First-principles data

amorphous In-Ga-Zn-O (In:Ga:Zn = 2:2:1), O atom (bonded to 2 Ga and 1 Zn; 3.31 Å from the defect) at interstitial H (charge -1; as a hydroxyl; nearest metals In at 2.5 Å, Zn at 2.5 Å, In at 2.9 Å, Zn at 3.0 Å and In at 3.2 Å)
functional: r2SCAN meta-GGA
remark: such values missed their lab check; a learned potential made the glass; metals trap two of the electrons, and in HSE06 such forms are almost never as stable as charge +1; includes a lasting rearrangement of the glass
oxygen-17 quadrupolar coupling C_Q: 5.31 MHz
EFG tensor asymmetry: 0.27

InGaZnO₄ in the amorphous phase, O atom (bonded to 1 In, 2 Ga and 1 Zn; 3.80 Å from the defect) at interstitial H (charge +1; as a hydroxyl; nearest metals Zn at 2.2 Å, In at 2.5 Å, In at 2.6 Å, Ga at 2.6 Å and In at 2.7 Å)
functional: HSE06 on r2SCAN geometries
remark: such values missed their lab check; a learned potential made the glass
oxygen-17 quadrupolar coupling C_Q: 3.84 MHz

amorphous Ga-Zn oxide (Ga:Zn = 1:5), O atom (bonded to 4 Zn; 3.37 Å from the defect) at an O vacancy holding one H (charge +1; as H on metal; the missing O was bonded to 4 Zn; nearest metals Zn at 1.8 Å, Zn at 1.9 Å, Zn at 1.9 Å, Zn at 2.7 Å and Ga at 3.8 Å)
functional: LAK on r2SCAN geometries
remark: such values missed their lab check; a learned potential made the glass
oxygen-17 quadrupolar coupling C_Q: -2.81 MHz

amorphous In-Ga-Zn-O (In:Ga:Zn = 5:1:6), O atom (bonded to 1 Ga and 3 Zn; 3.74 Å from the defect) at interstitial H (charge -1; as a hydroxyl; nearest metals Zn at 2.4 Å, Zn at 2.5 Å, In at 2.5 Å, Zn at 2.5 Å and In at 2.9 Å)
functional: LAK on r2SCAN geometries
remark: such values missed their lab check; a learned potential made the glass; metals trap two of the electrons, and in HSE06 such forms are almost never as stable as charge +1; includes a lasting rearrangement of the glass
oxygen-17 quadrupolar coupling C_Q: -2.90 MHz